Computed values

## ordered Sn0.5Si0.5O2 (Cmmm), neutral missing Sn atom (v_Sn), 24 atoms per supercell
DFT-PBEsol results
average outward relaxation of the first-neighbor shell around the defect: 0.112 angstrom
largest host-atom relaxation distance: 0.361 angstrom

## Cu6S5Se (P3m1), neutral missing Cu atom (v_Cu) (site 1 of 6), 36 atoms per supercell
DFT-PBE results
average outward relaxation of the first-neighbor shell around the defect: -0.094 angstrom
largest host-atom relaxation distance: 0.121 angstrom

## Ba2SnTiO6 (Amm2), neutral Ba vacancy, 30-atom cell
DFT-PBEsol results
average outward relaxation of the first-neighbor shell around the defect: 0.068 angstrom
largest host-atom relaxation distance: 0.119 angstrom

## ordered Ga0.8Al0.2As (R3m), neutral missing Ga atom (v_Ga) (site 3 of 4), 30 atoms per supercell
DFT-PBEsol results
average outward relaxation of the first-neighbor shell around the defect: -0.268 angstrom
largest host-atom relaxation distance: 0.278 angstrom

## lithium fluoride (LiF), neutral missing F atom (v_F), 32 atoms per supercell
DFT-r2SCAN results
average outward relaxation of the first-neighbor shell around the defect: 0.035 angstrom
largest host-atom relaxation distance: 0.035 angstrom

## MoRu7 (Cmm2), neutral missing Mo atom (v_Mo), 32 atoms per supercell
DFT-PBEsol results
average outward relaxation of the first-neighbor shell around the defect: -0.025 angstrom
largest host-atom relaxation distance: 0.053 angstrom

## ordered Sn0.25Ge0.125Si0.625 (Amm2), neutral missing Sn atom (v_Sn) (next to 4 Si), 32 atoms per supercell
DFT-r2SCAN results
remark: doubtful: the cell, or its vacuum, may be too small for this result
average outward relaxation of the first-neighbor shell around the defect: 0.222 angstrom
largest host-atom relaxation distance: 0.846 angstrom

## w-boron nitride (P63mc), neutral missing B atom (v_B), 48 atoms per supercell
DFT-PBE results
average outward relaxation of the first-neighbor shell around the defect: 0.144 angstrom
largest host-atom relaxation distance: 0.147 angstrom

## Ge3Si5Sn4 (Cm), neutral Ge-on-Si antisite defect (Ge_Si) (site 2 of 5), 36 atoms per supercell
DFT-PBEsol results
average outward relaxation of the first-neighbor shell around the defect: 0.038 angstrom
largest host-atom relaxation distance: 0.043 angstrom

## MgSb2O6 (P42/mnm), neutral Sb-on-Mg antisite, 36-atom cell
DFT-PBEsol results
average outward relaxation of the first-neighbor shell around the defect: 0.097 angstrom
largest host-atom relaxation distance: 0.143 angstrom

## AlGa2N3 (Cmc21), neutral missing N atom (v_N) (site 3 of 3), 24 atoms per supercell
DFT-PBEsol results
average outward relaxation of the first-neighbor shell around the defect: -0.054 angstrom
largest host-atom relaxation distance: 0.098 angstrom

## NbNi3 (Pmmn), neutral Ni vacancy (site 2 of 2), 32-atom cell
DFT-PBEsol results
average outward relaxation of the first-neighbor shell around the defect: -0.022 angstrom
largest host-atom relaxation distance: 0.091 angstrom